Calculated properties

| Compound | Space group | System | Functional | Remark | Result |
|---|---|---|---|---|---|
| SrPdIn | Pnma | r2SCAN structure, axes b < a < c | GGA-PBEsol | - | ballistic-limit conductance per cross-sectional area, current crossing the (111) plane 0.468 ×10¹⁵ S/m² |
| SrOs2P2 | I4/mmm | r2SCAN structure | r2SCAN + SOC | - | ballistic-limit conductance per cross-sectional area, current crossing the (001) plane 0.275 ×10¹⁵ S/m²; ballistic-limit conductance per cross-sectional area, current crossing the (100) plane 0.431 ×10¹⁵ S/m²; ballistic-limit conductance per cross-sectional area, current crossing the (110) plane 0.414 ×10¹⁵ S/m²; ballistic-limit conductance per cross-sectional area, current crossing the (101) plane 0.419 ×10¹⁵ S/m²; ballistic-limit conductance per cross-sectional area, current crossing the (111) plane 0.407 ×10¹⁵ S/m² |
| Sr2Pd3P3 | No. 71 | relaxed using the r2SCAN functional, a the shortest axis and c the longest | HSE06 | - | ballistic-limit conductance per cross-sectional area, current crossing the (111) plane 0.316 ×10¹⁵ S/m² |
| TaPd2 | Immm | r2SCAN structure, axes a < b < c | LAK | - | ballistic-limit conductance per cross-sectional area, current crossing the (111) plane 0.873 ×10¹⁵ S/m² |
| YAlGe | No. 63 | DFT-r2SCAN optimised structure, a0 < c0 < b0 | r2SCAN + SOC | - | ballistic-limit conductance per cross-sectional area, current crossing the (111) plane 0.398 ×10¹⁵ S/m² |
| K2Hg7 | No. 164 | r2SCAN lattice parameters and atomic positions | GGA-PBEsol | - | ballistic-limit conductance per cross-sectional area, current crossing the (0001) plane 0.292 ×10¹⁵ S/m²; ballistic-limit conductance per cross-sectional area, current crossing the (10-10) plane 0.312 ×10¹⁵ S/m²; ballistic-limit conductance per cross-sectional area, current crossing the (11-20) plane 0.320 ×10¹⁵ S/m²; ballistic-limit conductance per cross-sectional area, current crossing the (10-11) plane 0.324 ×10¹⁵ S/m² |
| RhSn4 | No. 142 | r2SCAN lattice parameters and atomic positions | LAK | - | ballistic-limit conductance per cross-sectional area, current crossing the (001) plane 0.238 ×10¹⁵ S/m²; ballistic-limit conductance per cross-sectional area, current crossing the (100) plane 0.333 ×10¹⁵ S/m²; ballistic-limit conductance per cross-sectional area, current crossing the (110) plane 0.351 ×10¹⁵ S/m²; ballistic-limit conductance per cross-sectional area, current crossing the (101) plane 0.335 ×10¹⁵ S/m²; ballistic-limit conductance per cross-sectional area, current crossing the (111) plane 0.351 ×10¹⁵ S/m² |
| CsCu4S3 | No. 123 | r2SCAN lattice parameters and atomic positions | GGA-PBEsol | - | ballistic-limit conductance per cross-sectional area, current crossing the (001) plane 0.0774 ×10¹⁵ S/m²; ballistic-limit conductance per cross-sectional area, current crossing the (100) plane 0.310 ×10¹⁵ S/m²; ballistic-limit conductance per cross-sectional area, current crossing the (110) plane 0.297 ×10¹⁵ S/m²; ballistic-limit conductance per cross-sectional area, current crossing the (101) plane 0.292 ×10¹⁵ S/m²; ballistic-limit conductance per cross-sectional area, current crossing the (111) plane 0.288 ×10¹⁵ S/m² |
| FeSi-type PdAl | - | r2SCAN lattice parameters and atomic positions | HSE06 | - | ballistic-limit conductance per cross-sectional area, current crossing the (001) plane 0.415 ×10¹⁵ S/m²; ballistic-limit conductance per cross-sectional area, current crossing the (110) plane 0.402 ×10¹⁵ S/m²; ballistic-limit conductance per cross-sectional area, current crossing the (111) plane 0.417 ×10¹⁵ S/m² |
| HfCuSi | No. 62 | structure optimized with r2SCAN, axes chosen so that c > a > b | LAK | - | ballistic-limit conductance per cross-sectional area, current crossing the (111) plane 0.397 ×10¹⁵ S/m² |
| Al3Ni | Pnma | - | GGA-PBEsol | not checked against measurements | ballistic-limit conductance per cross-sectional area, current crossing the (001) plane 0.492 ×10¹⁵ S/m²; ballistic-limit conductance per cross-sectional area, current crossing the (100) plane 0.439 ×10¹⁵ S/m²; ballistic-limit conductance per cross-sectional area, current crossing the (010) plane 0.563 ×10¹⁵ S/m²; ballistic-limit conductance per cross-sectional area, current crossing the (110) plane 0.506 ×10¹⁵ S/m²; ballistic-limit conductance per cross-sectional area, current crossing the (101) plane 0.475 ×10¹⁵ S/m²; ballistic-limit conductance per cross-sectional area, current crossing the (011) plane 0.508 ×10¹⁵ S/m² |
| La3Pt2 | No. 148 | r2SCAN lattice parameters and atomic positions | r²SCAN | - | ballistic-limit conductance per cross-sectional area, current crossing the (0001) plane 0.287 ×10¹⁵ S/m²; ballistic-limit conductance per cross-sectional area, current crossing the (10-10) plane 0.273 ×10¹⁵ S/m²; ballistic-limit conductance per cross-sectional area, current crossing the (11-20) plane 0.275 ×10¹⁵ S/m²; ballistic-limit conductance per cross-sectional area, current crossing the (10-11) plane 0.273 ×10¹⁵ S/m² |
| ZrBi | No. 63 | relaxed using the r2SCAN functional, a the shortest axis and c the longest | GGA-PBEsol | - | ballistic-limit conductance per cross-sectional area, current crossing the (001) plane 0.276 ×10¹⁵ S/m²; ballistic-limit conductance per cross-sectional area, current crossing the (100) plane 0.243 ×10¹⁵ S/m²; ballistic-limit conductance per cross-sectional area, current crossing the (010) plane 0.217 ×10¹⁵ S/m²; ballistic-limit conductance per cross-sectional area, current crossing the (110) plane 0.239 ×10¹⁵ S/m²; ballistic-limit conductance per cross-sectional area, current crossing the (101) plane 0.248 ×10¹⁵ S/m²; ballistic-limit conductance per cross-sectional area, current crossing the (011) plane 0.244 ×10¹⁵ S/m² |
| Cu3P | No. 164 | r2SCAN lattice parameters and atomic positions | r²SCAN | the lattice has imaginary phonons at 295 K in one or more functionals | ballistic-limit conductance per cross-sectional area, current crossing the (0001) plane 0.451 ×10¹⁵ S/m²; ballistic-limit conductance per cross-sectional area, current crossing the (10-10) plane 0.575 ×10¹⁵ S/m²; ballistic-limit conductance per cross-sectional area, current crossing the (11-20) plane 0.566 ×10¹⁵ S/m²; ballistic-limit conductance per cross-sectional area, current crossing the (10-11) plane 0.575 ×10¹⁵ S/m² |
| TaRhTe4 | No. 31 | relaxed using the r2SCAN functional, a the shortest axis and c the longest | GGA-PBEsol | without dispersion, so weakly bound layers or chains may lie too far apart | ballistic-limit conductance per cross-sectional area, current crossing the (001) plane 0.0328 ×10¹⁵ S/m²; ballistic-limit conductance per cross-sectional area, current crossing the (100) plane 0.0757 ×10¹⁵ S/m²; ballistic-limit conductance per cross-sectional area, current crossing the (010) plane 0.0320 ×10¹⁵ S/m²; ballistic-limit conductance per cross-sectional area, current crossing the (110) plane 0.0731 ×10¹⁵ S/m²; ballistic-limit conductance per cross-sectional area, current crossing the (101) plane 0.0743 ×10¹⁵ S/m²; ballistic-limit conductance per cross-sectional area, current crossing the (011) plane 0.0349 ×10¹⁵ S/m² |
| Li2CdGe | Fm-3m | r2SCAN structure | r2SCAN + SOC | the lattice has imaginary phonons at 295 K in one or more functionals | ballistic-limit conductance per cross-sectional area, current crossing the (001) plane 0.563 ×10¹⁵ S/m²; ballistic-limit conductance per cross-sectional area, current crossing the (110) plane 0.621 ×10¹⁵ S/m²; ballistic-limit conductance per cross-sectional area, current crossing the (111) plane 0.627 ×10¹⁵ S/m² |
| Zr5InPb3 | P63/mcm | r2SCAN structure | GGA-PBEsol | - | ballistic-limit conductance per cross-sectional area, current crossing the (0001) plane 0.429 ×10¹⁵ S/m²; ballistic-limit conductance per cross-sectional area, current crossing the (10-10) plane 0.217 ×10¹⁵ S/m²; ballistic-limit conductance per cross-sectional area, current crossing the (11-20) plane 0.219 ×10¹⁵ S/m²; ballistic-limit conductance per cross-sectional area, current crossing the (10-11) plane 0.379 ×10¹⁵ S/m² |
| alpha-Ti2Be17 | - | r2SCAN lattice parameters and atomic positions | HSE06 | - | ballistic-limit conductance per cross-sectional area, current crossing the (0001) plane 0.408 ×10¹⁵ S/m²; ballistic-limit conductance per cross-sectional area, current crossing the (10-10) plane 0.429 ×10¹⁵ S/m²; ballistic-limit conductance per cross-sectional area, current crossing the (11-20) plane 0.422 ×10¹⁵ S/m²; ballistic-limit conductance per cross-sectional area, current crossing the (10-11) plane 0.421 ×10¹⁵ S/m² |
| CaAu2 | No. 74 | relaxed using the r2SCAN functional, a the shortest axis and c the longest | r²SCAN | - | ballistic-limit conductance per cross-sectional area, current crossing the (111) plane 0.506 ×10¹⁵ S/m² |
| SrSn3 | No. 166 | r2SCAN lattice parameters and atomic positions | r2SCAN + SOC | - | ballistic-limit conductance per cross-sectional area, current crossing the (0001) plane 0.258 ×10¹⁵ S/m²; ballistic-limit conductance per cross-sectional area, current crossing the (10-10) plane 0.246 ×10¹⁵ S/m²; ballistic-limit conductance per cross-sectional area, current crossing the (11-20) plane 0.249 ×10¹⁵ S/m²; ballistic-limit conductance per cross-sectional area, current crossing the (10-11) plane 0.246 ×10¹⁵ S/m² |
| CaCu5-type LaCu5 | P6/mmm | - | TASK | not checked against measurements | ballistic-limit conductance per cross-sectional area, current crossing the (0001) plane 0.933 ×10¹⁵ S/m²; ballistic-limit conductance per cross-sectional area, current crossing the (10-10) plane 0.584 ×10¹⁵ S/m²; ballistic-limit conductance per cross-sectional area, current crossing the (11-20) plane 0.601 ×10¹⁵ S/m²; ballistic-limit conductance per cross-sectional area, current crossing the (10-11) plane 0.855 ×10¹⁵ S/m²; orientation-averaged ballistic conductance per unit area 0.752 ×10¹⁵ S/m² |
| Pd5HgAs | No. 123 | r2SCAN lattice parameters and atomic positions | LAK | - | ballistic-limit conductance per cross-sectional area, current crossing the (001) plane 0.555 ×10¹⁵ S/m²; ballistic-limit conductance per cross-sectional area, current crossing the (100) plane 0.498 ×10¹⁵ S/m²; ballistic-limit conductance per cross-sectional area, current crossing the (110) plane 0.549 ×10¹⁵ S/m²; ballistic-limit conductance per cross-sectional area, current crossing the (101) plane 0.532 ×10¹⁵ S/m²; ballistic-limit conductance per cross-sectional area, current crossing the (111) plane 0.545 ×10¹⁵ S/m² |
| InNbS2 | No. 187 | r2SCAN lattice parameters and atomic positions | HSE06 | - | ballistic-limit conductance per cross-sectional area, current crossing the (0001) plane 0.188 ×10¹⁵ S/m²; ballistic-limit conductance per cross-sectional area, current crossing the (10-10) plane 0.330 ×10¹⁵ S/m²; ballistic-limit conductance per cross-sectional area, current crossing the (11-20) plane 0.324 ×10¹⁵ S/m²; ballistic-limit conductance per cross-sectional area, current crossing the (10-11) plane 0.328 ×10¹⁵ S/m² |
| LaPdTl | P-62m | r2SCAN structure | HSE06 | - | ballistic-limit conductance per cross-sectional area, current crossing the (0001) plane 0.494 ×10¹⁵ S/m²; ballistic-limit conductance per cross-sectional area, current crossing the (10-10) plane 0.292 ×10¹⁵ S/m²; ballistic-limit conductance per cross-sectional area, current crossing the (11-20) plane 0.287 ×10¹⁵ S/m²; ballistic-limit conductance per cross-sectional area, current crossing the (10-11) plane 0.483 ×10¹⁵ S/m² |